crystal  symmetry  system  theory  distance from the C atom to its nearest neighbour, Se (charge +2) [Å]  displacement of the C atom from the lattice site (charge +2) [Å]  distance from the C atom to its nearest neighbour, Se (charge +1) [Å]  displacement of the C atom from the lattice site (charge +1) [Å]  distance from the C atom to its nearest neighbour, Se (charge -1) [Å]  displacement of the C atom from the lattice site (charge -1) [Å]
ordered Mg$_{0.5}$Zn$_{0.5}$Se  P$\bar{4}$m2  C$_\text{Zn}$, chemically ordered alloy  hybrid DFT (HSE06)  2.03  0.01  1.92  0.65  1.98  1.67